Ni₂AlB₂ (space group Cmmm) was studied in PET-OMat-S (machine-learned potential), where its atomic volume equals 9.2 Å³/atom. IrSiP (space group Pmn2₁) was studied in WC, where its atomic volume equals 15.1 Å³/atom. Within r2SCAN meta-GGA, TaV₅ (space group P3̄m1) is found to have an atomic volume of 14.1 Å³/atom. Lu₂TaNbO₈ (space group P1̄) (2/2 superlattice) was studied in SevenNet-l3i5+D3(BJ) (machine-learned potential), where its atomic volume equals 11.8 Å³/atom.